Simulation summary

| Crystal | Symmetry | Functional | Theoretical energy gap [eV] |
|---|---|---|---|
| LuTaC2 | R-3m, #166 | r²SCAN+SOC | 0.00 |
| Al3BP4 | P-4m2, #115 | r²SCAN0 | 2.55 |